Computed values

## BBiO3 (P2_1/c, No. 14)
DFT (r2SCAN) results
bulk modulus B: 32 GPa

## Ga20O48SbY11 (F222, No. 22)
r2SCANh results
total magnetic moment per atom: 0.00 μB per atom

## PdTa4 (Fmmm, No. 69)
DFT (r2SCAN) results
density: 15.91 g cm⁻³
E_compound − E_competing phases: 44 meV atom⁻¹
cohesive energy of the solid: 7.31 eV atom⁻¹
DOS at E_F: 0.95 per eV per atom

## CaIPSr (R3m, No. 160)
HSE06+D3 results
total magnetic moment per atom: 0.00 μB per atom

## AuGeSc (10-12) surface (P6_3mc, No. 186)
DFT (r2SCAN) results
surface energy γ: 1.26 J m⁻²

## B2BeO4 (101) surface (I-42d, No. 122)
DFT (r2SCAN) results
remark: may be polar
surface energy γ: 1.70 J m⁻²

## B3GeNa (Cmcm, No. 63), H_i
r2SCAN+rVV10, against HSE06's band edges results
depth ΔE of the deepest defect level from the closer of E_c and E_v: 0.55 eV
defect donor level below the conduction band edge: 0.57 eV
H⁺ interstitial formation energy at the valence band edge: 1.63 eV

## Sb2SiO5 (Cmc21), (100) surface
DFT (r2SCAN) results
surface energy γ: 0.05 J m⁻²

## BiO40ReTa7V7 (Cm, No. 8)
r2SCANh results
ΔH_f: -2.65 eV atom⁻¹

## PaCuSi (P63/mmc)
hybrid DFT (HSE06) results
theoretical band gap: 0.00 eV

## BaIr2P2 (105) surface (I4/mmm, No. 139)
r2SCAN+rVV10 results
surface energy γ: 1.07 J m⁻²

## H2O3Sr4 (R-3m, No. 166)
DFT (r2SCAN) results
total magnetic moment per atom: 0.00 μB per atom

## Os2SiTi (Fm-3m, No. 225)
hybrid DFT (HSE06) results
theoretical E_g^dir: 1.20 eV
theoretical band gap in the presence of spin-orbit coupling: 0.54 eV

## Cr3GaW2 (01-11) surface (P-3m1, No. 164)
DFT (r2SCAN) results
electron work function: 4.02 eV

## ordered W0.6Mo0.4O3 (P2_1/m, No. 11)
hybrid DFT (HSE06) results
theoretical E_g^dir: 3.57 eV
theoretical band gap in the presence of spin-orbit coupling: 2.60 eV

## O40PbRb16Ti15 (Cm, No. 8), V_O[0], O-rich
r2SCAN+U results
E_f: 0.62 eV

## Mn4N5V (I4/m, No. 87)
DFT (r2SCAN) results
total magnetic moment per atom: 0.00 μB per atom

## As3CsTh2 (P-6m2, No. 187)
r2SCAN+rVV10 results
G: 25 GPa
Young's modulus: 64 GPa

## KCuSi4O9 (C2/m)
hybrid DFT (HSE06) results
theoretical band gap: 4.40 eV

## CdS4SiTl2 (I-42m, No. 121)
DFT (r2SCAN) results
ΔH_f: -0.70 eV atom⁻¹

## BaNiO2 (010) surface (Cmcm, No. 63), no spin
r2SCAN+rVV10 results
ionisation energy: 2.39 eV

## Th3Co3Sn4 (I-43d)
DFT (r2SCAN) results
average volume per atom: 22.9 Å³ per atom

## Cu2GaSc (P4/mmm, No. 123)
DFT (r2SCAN) results
bulk modulus B: 103 GPa

## BNi13Pd3 (40-41) surface (R-3m, No. 166), slab: large
DFT (r2SCAN) results
r2SCAN E_ad(H2O): -0.62 eV
r2SCAN E_ad(NH3): -1.09 eV
ΔE_ad(H2O) − ΔE_ad(NH3) from DFT with r²SCAN: 0.47 eV

## Au2TeBr6 (R-3)
hybrid DFT (HSE06) results
theoretical E_g^dir: 2.33 eV

## Ir2Te3Se3 (Pmn21), neutral Te vacancy, Te-rich
r2SCAN+rVV10 results
E_f: 2.61 eV

## ScB2 (I41/amd)
DFT (r2SCAN) results
total magnetic moment per atom: 0.00 μB per atom

## Ge6PoS23Si6 (P1, No. 1)
r2SCANh results
theoretical E_g^dir: 2.56 eV
theoretical band gap in the presence of spin-orbit coupling: 2.46 eV
E_compound − E_competing phases: 30 meV atom⁻¹

## Ca3MgSnTe5 (P3m1)
DFT (r2SCAN) results
bulk modulus B: 42 GPa

## Hg3Zn2Be5Te10 (I-4)
DFT (r2SCAN) results
total magnetic moment per atom: 0.00 μB per atom

## ordered W0.5Mo0.5Te2 (Pmmn, No. 59)
vdW-DF-cx results
ΔH_f: -0.15 eV atom⁻¹

## C2Cd4V3 (0001) surface (R-3m, No. 166)
DFT (r2SCAN) results
electron work function: 4.17 eV